{"compound": "alpha-alumina", "system": "oxygen vacancy neighboring substitutional germanium on the aluminum site (VO–GeAl), net spin 1 μB at charge 0 and 0 μB at charge -1", "method": "DD-r²SCAN", "ΔQ (0/-1) [amu^½ Å]": 1.89, "largest single-atom relaxation between charge states 0 and -1 [angstrom]": 0.25}
{"compound": "amorphous In-Ga oxide (In:Ga = 2:1)", "system": "In atom (bonded to 6 O at 2.13 to 2.24 Å), defect-free, quenched sample 5", "method": "r²SCAN with semicore states", "remark": "such values missed their lab check, which had only other elements; a learned potential made the glass", "¹¹⁵In quadrupolar coupling constant C_Q [MHz]": -164}
{"compound": "amorphous In-Ga-Zn-O (In:Ga:Zn = 4:1:1)", "system": "O atom (bonded to 2 In and 1 Ga; 2.90 Å from the defect) at interstitial H (charge -1; as a hydroxyl; nearest metals Ga at 2.5 Å, Ga at 2.5 Å, In at 2.6 Å, In at 2.7 Å and In at 2.8 Å)", "method": "DFT (r2SCAN)", "remark": "not checked against measurements; a learned potential made the glass; the structure isn't a minimum in HSE06; metals trap two of the electrons, and in HSE06 such forms are almost never as stable as charge +1; without the cell's charged background, about 0.2 eV higher per unit of positive charge; with the core hole its sign may differ", "initial-state contribution to the O 1s binding energy shift from the average over O atoms in the defect-free film [eV]": -0.25, "initial-state contribution to the O 1s binding energy shift, referenced to the same atom with no defect present [eV]": -0.20}
{"compound": "reaction IrCl(CO)* → IrCl* + CO* on Si-terminated IrSi(011) (axes b < a < c) precovered with 2.5 Cl per nm²", "system": "1.57 nm² cell", "method": "harmonic transition-state theory on optB88-vdW//rev-vdW-DF2", "remark": "the same calculation in rev-vdW-DF2 missed its lab check on clean surfaces' barriers", "300 °C reverse rate constant per site at unit coverages, log10(k/s⁻¹)": 7.5}
{"compound": "amorphous In-Ga-Zn-O (In:Ga:Zn = 1:4:1)", "system": "O atom (bonded to 3 Ga at 1.87 to 2.02 Å), defect-free, quenched sample 5", "method": "LAK on r²SCAN geometries", "remark": "such values missed their lab check; a learned potential made the glass", "¹⁷O C_Q [MHz]": 4.76}
{"compound": "aqueous reaction in which the HO2⁻ anion oxidizes the silicon–germanium bond of the SiGe model cluster SiF3-Ge(SiH3)3", "system": "3 further explicit waters, etchant at 1 mol/L, multistep oxidation", "method": "ωB97M-V/SMD//B3LYP-D4", "remark": "this method missed its lab check; the change with temperature is unreliable; ωB97M-V's barriers for Ge and SiGe are far above those from measured etch rates", "activation free energy at 80 °C (largest rise from the reactants or any earlier minimum) [kJ mol⁻¹]": 39.4, "common logarithm of the transition-state theory (TST) rate per bond per second in 1 molar etchant at 80 °C": 7.0}
{"compound": "m-zirconia", "system": "substitutional platinum on the zirconium site (PtZr), charge +2, spin 1, about C1 symmetry, nucleus: O with 1 Pt at 1.93 Å and 2 Zr at 2.12 to 2.20 Å, 2.66 Å from the atom with the most spin", "method": "r²SCAN on HSE06 geometries", "remark": "a lower, rearranged state exists; in a test radical the isotropic part was over 25% off the all-electron value", "isotropic hyperfine parameter a for ¹⁷O [MHz]": -7.93, "uniaxial hyperfine constant b of the oxygen-17 nucleus (A∥ = a + 2b) [MHz]": -8.51}
{"compound": "elementary step CoCl2(ads) + Si(ads) → CoCl(ads) + SiCl(ads) on Si-terminated CoSi2(111) at a precoverage of 16.1 Si nm⁻²", "system": "1.12 nm² cell", "method": "r²SCAN+rVV10//rev-vdW-DF2", "remark": "the same calculation in rev-vdW-DF2 missed its lab check on clean surfaces' barriers; the barrier may be too low, as DFT didn't follow the whole path; DFT didn't follow the whole path", "reverse Ea relative to isolated adsorbed products [eV]": 0.50}
{"compound": "bare Al(111)", "system": "gain peak (mostly the antisymmetric C-H stretch of CH3 bonded to C; the lower in wavenumber of 2 such) in the infrared difference spectrum (after less before, reacting groups only, field normal to the surface, 20 cm-1 line width) of the step Ru(dmbd)(CO)3 → Ru(dmbd)(CO)2* + CO* (dmbd = 2,3-dimethylbutadiene), 1.1 nm² cell", "method": "r²SCAN+rVV10", "remark": "not checked against measurements; the product may have lower forms", "IR intensity increase ΔI per cell, as one line of the same peak height [km/mol]": 1.7}
{"compound": "gas-phase dissociative electron attachment e⁻ + c-C4H3F5 → C4H2F5⁻ (SMILES FC1[CH]C(F)(F)C1(F)F) + H", "system": "parent molecule: 1,1,2,2,3-pentafluorocyclobutane", "method": "CCSD(T)//ωB97X-D3(BJ)", "remark": "not checked against measurements", "thermodynamic threshold energy at 0 K [eV]": 1.75}
{"compound": "Si vacancy with added H near the interface of HfO2/SiO2 on Si0.75Ge0.25(001) strained to Si", "system": "3.1 Å into the Si0.75Ge0.25 from interface 1, the upper (001) face of Si0.75Ge0.25 against SiO2", "method": "hybrid DFT (HSE06)", "remark": "one site in one model; the defect moves or rebonds away from this site; not checked against measurements", "E_bind(H) w.r.t. H_i 6.6 Å into Si0.75Ge0.25, positive if bound, EF = E_midgap of Si0.75Ge0.25 [eV]": 2.34, "energy gained by moving H from an interstitial site 6.6 Å into Si0.75Ge0.25 to the bound site, EF at the conduction-band edge of Si0.75Ge0.25 [eV]": 1.51}
{"compound": "cubic iridium", "space_group": "Fm-3m", "system": "brittle cleavage along a (111) sheet of Ge solutes occupying Ir lattice sites, 3.91 Ge per nm² or 1 per 4 primitive cells of the plane, neutral cell, cut between atomic planes 2.22 Å apart", "method": "PBEsol on rescaled r²SCAN geometries", "remark": "not checked against measurements", "relaxed W_sep (total for the two surfaces) [J m-2]": 4.62}
{"compound": "substitutional defect Zn_Hf in an unsupported 1T-HfS2 sheet one monolayer thick", "method": "r²SCAN+rVV10", "remark": "not checked against measurements", "formation energy when neutral (from hcp Zn and hcp Hf) [eV]": 5.75}
{"compound": "the reaction Ru(EtCp)(dmpd)* → Ru(EtCp)* + dmpd* on Ru(0001) precovered with 7.5 CO per nm²", "system": "1.59 nm² cell, dmpd: 2,4-dimethylpentadienyl", "method": "rev-vdW-DF2", "remark": "this method missed its lab check on clean surfaces' barriers; the barrier may be too high, as the path starts above the reactants' lowest state; any barrier to entering the layer is left out; DFT didn't follow the whole path", "ETS − E(gas-phase reactant) [eV]": -0.18}
{"compound": "β-Si3N4(0001) (NH2: 6.0 nm⁻², NH: 6.0 nm⁻²)", "system": "etch step (*N)2(*NH)SnF + HF(g) + H2O(g) → (*N)2SnF2···*NH2 + H2O(g) (HF adding across the Sn-N back bond (to *NH), with H2O as the proton's relay; Sn in place of the reacting Si atom), 1.50 nm² cell", "method": "HSE06-D3(BJ)//r²SCAN+rVV10 with a ωB97M-V cluster correction", "remark": "r2SCAN+rVV10 missed its lab check on barriers; a lower path may exist", "ΔE‡ relative to the adsorbed reactants [eV]": 1.31}
{"compound": "the aqueous cleavage of the Si-C bond of Si(OH)3-CH3 (a cluster model of a low-k organosilicate) by HF2⁻", "system": "6 further explicit waters, etchant at 1 mol/L, associative path", "method": "LC-ωPBE-D3(BJ)/SMD//B3LYP-D4", "remark": "this method missed its lab check", "activation free energy at 25 °C (largest rise from the reactants or any earlier minimum) [kJ mol⁻¹]": 156.6, "common logarithm of the transition-state theory (TST) rate per bond per second in 1 molar etchant at 25 °C": -14.6}